{"compound": "In8P2SnAs5", "space_group": "P2", "system": "far pair", "method": "r2SCAN+rVV10", "calculated highest occupied to lowest unoccupied eigenvalue gap [eV]": 0.000}
{"compound": "Rh5Co", "space_group": "P-3m1", "system": "(10-10) facet, 6.9 Å film", "method": "r²SCAN", "remark": "doubtful", "net spin moment [μB per atom]": 0.47}
{"compound": "LaZnAsN", "space_group": "P63mc", "method": "GGA-PBEsol", "B_0 [GPa]": 74}
{"compound": "TaSiC2", "space_group": "P-4m2", "system": "neutral C-site vacancy (next to 2 Si and 2 Ta), 32-atom cell, from the pure elements", "method": "r2SCAN-L", "remark": "doubtful: it includes the strain energy of another functional's geometry", "energy of formation [eV]": 1.88}
{"compound": "Mg6S5Se", "space_group": "C2/m", "method": "SevenNet-0+D3(BJ) (machine-learned potential)", "average volume per atom [Å^3/atom]": 17.6}
{"compound": "SnS2", "space_group": "Fd-3m", "system": "Cu substituting for Sn, 25% Cu", "method": "HSE", "remark": "doubtful: the cells may be in different spin or electronic states, so their differences needn't come from the stated change", "calculated maximum bandgap in the neighbourhood of the Fermi energy [eV]": 0.706, "measured": "undoped SnS2 (hexagonal, P-3m1): band gap 2.3 eV"}
{"compound": "Rh4InSn6", "space_group": "I-42m", "system": "(001) facet, 9.7 Å film", "method": "HISS", "vacuum work function [eV]": 4.81}
{"compound": "Au3Ag12Cu", "space_group": "P4/mmm", "system": "Hg substituting for Au (site 1 of 2), 1 in 6", "method": "r²SCAN", "substitutional energy [eV]": 0.21}
{"compound": "zinc-blende CdS", "space_group": "F-43m", "system": "C substituting for S, 1 in 16", "method": "GGA-PBEsol", "total spin magnetic moment of the cell [μB]": 2, "max. atomic spin moment m_s [μB]": 0.323}
{"compound": "tetragonal CsAuBr3 perovskite", "space_group": "I4/mmm", "system": "(100) surface, 11.5 Å film", "method": "WC", "ionization potential [eV]": 6.19}
{"compound": "Ru5Pt", "space_group": "P-62m", "system": "Ir substituting for Ru (next to 3 Pt and 9 Ru), 1 in 30", "method": "HSE", "substitutional energy [eV]": 0.07}
{"compound": "MgTlO6I", "space_group": "P312", "system": "neutral Tl interstitial, 27-atom cell", "method": "r²SCAN", "maximum change in position of a host atom [Å]": 1.917}